Simulation summary

one Ta atom filling a monovacancy 2.3 Å beneath the Ru(10-11) surface
functional: rev-vdW-DF2
perpendicular height of tantalum measured from the outermost atoms of the clean surface: -2.23 angstrom
off-site displacement of Ta: 0.05 angstrom
nearest-neighbor Ta–Ru distance: 2.56 angstrom
q<sub>Bader</sub>(Ta): 1.28 e
max. host atom displacement: 0.08 angstrom